formula	functional	SO<sub>2</sub> binding strength [kJ mol⁻¹]	N<sub>2</sub>O binding strength [kJ mol⁻¹]	calculated density [g/cm³]	restricting pore diameter [Å]
Mg(cyanogen)[Pt(CN)4] at −0.4% strain	the DFT code (rVV10)	55.7	30.4	1.37	4.1